DFT results

## ordered Ba₀.₂₅Ca₀.₂₅Sr₀.₅Au₂ (C2/m)
BEEF-vdW results
N(E) within ~0.4 eV of EF: 0.352 states/eV per atom

## B₅AlN₄As₂ (P3m1)
LDA results
N(E) within ~0.4 eV of EF: 0.101 states/eV per atom

## Ag2BrICl2 (P1)
r2SCAN+D3(BJ) results
N(E) within ~0.4 eV of EF: 0.527 states/eV per atom
maximum zone-centre phonon frequency ω_max of the modelled cell: 261.9 cm⁻¹
enthalpy of mixing ΔH_mix from the Pm end members Ag₂BrCl₃ and Ag₂BrI₃: -8.707 meV/atom

## Ta₂Nb (C2/m)
SG4 results
N(E) within ~0.4 eV of EF: 1.347 states/eV per atom

## YbLu3Co8 (P-4m2)
PBEsol+SOC results
remark: 4f moments left out
N(E) within ~0.4 eV of EF: 1.223 states/eV per atom
largest on-site spin moment: 1.118 Bohr magnetons
maximum on-site orbital magnetic moment (absolute value): 0.088 Bohr magnetons
enthalpy of mixing ΔH_mix from the Fd3̄m end members YbCo₂ and LuCo₂: -12.83 meV/atom

## TaNbSe (P4/nmm)
r2SCAN+D3(BJ) results
N(E) within ~0.4 eV of EF: 0.537 states/eV per atom
maximum zone-centre phonon frequency ω_max of the modelled cell: 252.2 cm⁻¹
enthalpy of mixing ΔH_mix from the P4/nmm end members Ta₂Se and Nb₂Se: -40.07 meV/atom

## TaNbCo4Al6 (I4/mmm)
r2SCAN+rVV10 results
N(E) within ~0.4 eV of EF: 0.481 states/eV per atom

## EuNiZnAl₂ (Fmm2)
vdW-DF2 results
N(E) within ~0.4 eV of EF: 1.759 states/eV per atom
spin polarisation of the electronic states near the Fermi level: 64.74 %
largest on-site spin moment: 6.499 Bohr magnetons

## Pt4AlGa3Ge4 (P-43m), +2% uniaxial strain along [001]
HSE results
N(E) within ~0.4 eV of EF: 0.252 states/eV per atom
elastic strain energy: 1.153 meV/atom
uniaxial tensile stress (negative in compression): 1.058 GPa

## HfSn₄Se₉Te (P3m1)
optB88-vdW results
N(E) within ~0.4 eV of EF: 0.121 states/eV per atom

## CaCuZn₂Sn (Fmm2)
LDA results
N(E) within ~0.4 eV of EF: 0.443 states/eV per atom

## IrRhPt₁₀ (I4/mmm)
r2SCAN+rVV10+SOC results
N(E) within ~0.4 eV of EF: 1.345 states/eV per atom

## HfRhCuSi2 (F222)
r2SCAN-L results
N(E) within ~0.4 eV of EF: 0.435 states/eV per atom

## HfV₃C₄ (Pm3̄m)
r²SCAN results
N(E) within ~0.4 eV of EF: 0.518 states/eV per atom
maximum zone-centre phonon frequency ω_max of the modelled cell: 800.3 cm⁻¹
enthalpy of mixing ΔH_mix from the Fm3̄m end members HfC and VC: 154.3 meV/atom

## MgIn₄GaO₈ (R3m)
r²SCAN results
N(E) within ~0.4 eV of EF: 0.089 states/eV per atom
maximum zone-centre phonon frequency ω_max of the modelled cell: 569.2 cm⁻¹
enthalpy of mixing ΔH_mix from the F4̄3m end members MgGa₅O₈ and MgIn₅O₈: 14.33 meV/atom

## ordered MnRu₂Al₁.₅In₁.₅ (I4/mmm), in the Mn₂Fe₄Al₃In₃ lattice
HISS results
N(E) within ~0.4 eV of EF: 0.307 states/eV per atom
spin polarisation of the electronic states near the Fermi level: -17.45 %
largest on-site spin moment: 4.531 Bohr magnetons

## Ba₂Br₅ (Ibam), (001)-plane biaxial strain: -1.5%
optPBE-vdW results
remark: doubtful
N(E) within ~0.4 eV of EF: 0.265 states/eV per atom

## WS2 (R-3m)
r²SCAN results
N(E) within ~0.4 eV of EF: 0.392 states/eV per atom

## NiYSe (Amm2)
rVV10 results
N(E) within ~0.4 eV of EF: 0.531 states/eV per atom

## HfMo3Se2Te6 (P3m1)
TPSS results
N(E) within ~0.4 eV of EF: 0.263 states/eV per atom

## Nb₆Mn₄AgPd (I4/mmm)
HSE results
N(E) within ~0.4 eV of EF: 0.482 states/eV per atom
maximum zone-centre phonon frequency ω_max of the modelled cell: 311.9 cm⁻¹
enthalpy of mixing ΔH_mix from the P4/mmm end members Nb₃Mn₂Pd and Nb₃Mn₂Ag: 7.640 meV/atom

## Zr₃CuAu₂Ga₃Sn₃ (P1̄), (010)-plane biaxial strain: -2%
GGA-PBEsol results
N(E) within ~0.4 eV of EF: 0.413 states/eV per atom
elastic strain energy: 8.347 meV/atom
⟨σ∥⟩ (tension positive): -3.701 GPa

## Ga₇NSb₆ (I4̄m2), in the Ga₇NAs₆ lattice
HSE results
N(E) within ~0.4 eV of EF: 0.054 states/eV per atom

## Mo₅Si (Cmmm)
HISS results
N(E) within ~0.4 eV of EF: 0.590 states/eV per atom